| crystal | space group | case | theory | volume [Å³/atom] |
|---|---|---|---|---|
| Hf2In2C | R-3m | -1.5% biaxial strain in the (0001) plane | PBEsol | 18.6 |
| Ta5Al | C2/m | at 3 GPa | HISS | 17.5 |
| tetragonal intermetallic USn | P4/mmm | - | PBEsol | 22.6 |
| Gd3NbO7 | C2221 | at 5 GPa | SevenNet-l3i5 (machine-learned potential) | 13.7 |
| cubic magnesium titanium selenide Mg6TiSe8 | Fm-3m | - | HSE06 | 21.3 |
| trigonal GaAl5As4Sb2 | P3m1 | - | PBEsol | 24.9 |
| hexagonal tin ditelluride | P6_3mc | under uniaxial strain of -1.5% in the [0001] direction | r²SCAN+D3(BJ) | 31.4 |
| orthorhombic strontium calcium lead sulfide SrCaPb2S4 | Imma | - | r2SCAN | 26.2 |